Calculated properties

Formula & Symmetry & Case & Method & Mean α$_{L}$ (300–1200 K) from uMLIP molecular dynamics [ppm/°C] \\
\hline
tetragonal YTbSb$_{2}$ & P4/mmm, no. 123 & temperature: 1200 & PET-OMat, by classical dynamics & 11.7 \\